First-principles data

vdW-DF2 predicts that a (11-20)-oriented CoPdNi surface (space group P3m1) (film 6.5 angstroms in thickness) has a total magnetic moment per atom of 1.0 Bohr magnetons per atom.
PBE+U predicts that Ni2SiO4 (space group Fd-3m) (remark: doubtful) has a total magnetic moment per atom of 0.6 Bohr magnetons per atom.
DFT (PBEsol) gives a (001)-oriented wolframite nickel tungsten oxide surface (film 4.9 angstroms in thickness) a total magnetic moment per atom of 0.3 Bohr magnetons per atom.
DFT (PBEsol) predicts that the (11-20) surface of RbGdSe2 (space group R-3m) (6.3 Å film) has a total magnetic moment per atom of 1.8 Bohr magnetons per atom.
optB86b-vdW predicts that the (111) surface of L12 MnPt3 (space group Pm-3m) (11.2 Å film) has a total magnetic moment per atom of 1.1 Bohr magnetons per atom.
DFT (PBE) predicts that a (100)-oriented La2NiS4 surface (space group I4/mmm) (film 9.4 angstroms in thickness) has a total magnetic moment per atom of 0.2 Bohr magnetons per atom.
DFT (PBEsol) gives a (010)-oriented FeNi3B4 surface (space group Amm2) (film 7.1 angstroms in thickness) a total magnetic moment per atom of 0.1 Bohr magnetons per atom.
DFT (PBEsol) predicts that a (001)-oriented Ti2CrN3 surface (space group Immm) (film 13.2 angstroms in thickness) has a total magnetic moment per atom of 0.4 Bohr magnetons per atom.
DFT (PBE) predicts that fcc nickel has a total magnetic moment per atom of 0.6 Bohr magnetons per atom. In the lab, it shows a saturation moment per atom of 0.605 μB (0 K, absolute saturation).
DFT-LDA gives a (100) film of Au3In (about 7 Å thick, with Co for the outermost Au) a total magnetic moment per atom of 0.9 Bohr magnetons per atom.
PBE+U predicts that FeGa2F9 (space group P-3m1) has a total magnetic moment per atom of 0.4 Bohr magnetons per atom.
PW91 gives a freestanding sheet of theophrastite (H2NiO2) (2 layers thick) a total magnetic moment per atom of 0.4 Bohr magnetons per atom.
DFT-LDA predicts that a (111)-oriented Cu3Au-type PtNi3 surface (film 4.2 angstroms in thickness) (remark: doubtful) has a total magnetic moment per atom of 0.6 Bohr magnetons per atom.
DFT-LDA predicts that Fe4Ni (space group C2/m) has a total magnetic moment per atom of 2.2 Bohr magnetons per atom. Experiment gives Fe0.8Ni0.2 (alloy) a saturation moment per atom of 2.22 μB.
HSE03 gives a (110)-oriented Nb4CrN5 surface (space group I4/mmm) (film 8.6 angstroms in thickness) (remark: not the ground state) a total magnetic moment per atom of 0.3 Bohr magnetons per atom.
DFT (PBE) gives a (10-10)-oriented hexagonal iron monogermanide surface (film 10.0 angstroms in thickness) a total magnetic moment per atom of 0.8 Bohr magnetons per atom.